PBEsol ΔSCF on r²SCAN+rVV10 geometries run on bare Rh(111) surface, surface Rh atom (bonded to H and 9 Rh; level with the adsorbate-free surface's top heavy atom) beside the adsorbed product of the step SiH2Cl* → SiH2* + Cl* (earlier: SiH2Cl2 dissociates at its bond to Cl), surface coverage 1.01 nm⁻² (remark: its lab check passed, but had no case like this; the product may have lower forms) finished: Rh 3d5/2 core-level binding energy relative to E_F (calibrated against one experimental peak) = 306.65 eV, Rh 3d5/2 BE shift from the substrate signal = -0.57 eV